{"formula": "monoclinic NiPtCo₂Si₄", "sg": "Pm, no. 6", "case": "-2% isotropic strain within the (001) plane", "xc": "DFT (PBEsol)", "cell volume per atom [A^3/atom]": 12}
{"formula": "monoclinic K₄SiCO₆", "sg": "C2, no. 5", "case": "at a pressure of 8 GPa", "xc": "SevenNet-l3i5 (machine-learned potential)", "cell volume per atom [A^3/atom]": 15}